| formula | symmetry | case | functional | remark | result |
|---|---|---|---|---|---|
| monoclinic HfO2 | P21/c | N on O's site next to N on O's site, on the O site with 3 Hf neighbours at a mean 2.08 Å and the O site with 3 Hf neighbours at a mean 2.08 Å, net spin 2 μB at charge +2 and 1 μB at charge +1 | HISS | the spin is unsure; the host also self-traps holes; such values missed their lab check | vertical emission energy if radiative (hole capture at charge +1) 1.69 eV; vertical photoionization energy (hole release from charge +2) 4.43 eV |
| beta-Si3N4 | - | nearest-neighbor Mg_Si–H_i pair, overall spin moment 1 μB when the defect charge is -2, 0 μB when it is -3 | DFT (r2SCAN) | one charge is never the lowest (negative U); it has rearranged away from the named sites; the pair isn't bound at some charges; such energies were too low in their lab check | vertical emission energy if radiative (electron capture at charge -2) 0.08 eV; vertical photoionization energy (electron release from charge -3) 3.78 eV; vertical emission energy if radiative (hole capture at charge -3) 1.21 eV; vertical photoionization energy (hole release from charge -2) 4.91 eV |
| monoclinic Ga2O3 | - | nearest-neighbor Mg_Ga–V_Ga pair, first Ga site 4-coordinate by O, mean 1.84 Å, second Ga site 6-coordinate by O, mean 2.00 Å, spin-only moments 2 μB (charge -2) and 1 μB (charge -3), charge -2 in a higher-lying local minimum | HISS | the pair isn't bound at some charges; an unsure charge correction; its two charges lie on unlike sites; such values missed their lab check | vertical emission energy if radiative (electron capture at charge -2) 1.37 eV; vertical photoionization energy (electron release from charge -3) 4.41 eV |